Zn3Cd2MgTe6 (space group Pmm2), neutral V_Zn (site 3 of 3), 24-atom simulation cell, with respect to the elemental phases; vdW-DF2 (remark: doubtful: it includes the strain energy of another functional's geometry); formation energy: 1.99 eV
Pt2W, slab cut parallel to the (010) plane, thickness ≈ 8 Å, Ir substituted for the outermost Pt; MS0; work function: 5.09 eV
rhombohedral BiFeO3 (space group R3c), Ag substituting for Fe, 1 in 8; DFT-HSE06; calculated widest gap near the Fermi level: 1.858 eV; calculated gap between filled and empty levels: 1.858 eV; net spin moment of the cell: 3 μB; largest spin moment on one atom: 4.064 μB
Cd7S4Se2Te (space group R3m), neutral S_Se (site 2 of 2), 42-atom simulation cell, with respect to the elemental phases; DFT-r2SCAN; formation energy: -0.13 eV
monoclinic Co2NiSe4; PET-OMat-S (machine-learned potential); formation energy: -0.28 eV per atom
Bi2RuLiO6 (space group P21/c), neutral V_O (4-fold site), 40-atom simulation cell, with respect to the elemental phases; vdW-DF2 (remark: not the ground state; doubtful: it includes the strain energy of another functional's geometry); formation energy: 3.29 eV
SnZn2SiN4 (space group I-4), neutral Sn_Zn (site 1 of 2), 40-atom simulation cell, with respect to the elemental phases; PET-OMat-S+D3(BJ) (machine-learned potential); formation energy: 2.73 eV
Ag4Ti(1 0 0) slab (space group I4/m), d_slab = 16.1 Å; DFT-HSE06; work function: 4.25 eV